Computed values

formula; space group; case; theory; remark; result
IrY₂CaO₆; #14; -; DFT-r2SCAN; has imaginary modes; "most negative phonon frequency -97 cm⁻¹; max. phonon frequency 676 cm⁻¹; frequency of the highest longitudinal optical (LO) mode at the Γ point 675 cm⁻¹"
Zn₂AsO₅H; #2; at 300 K; DFT-r2SCAN; -; "cutoff frequency for 50% of the phonon heat transport in 100 nm grains 57 cm⁻¹; cutoff frequency for 90% of the phonon heat transport in 100 nm grains 172 cm⁻¹"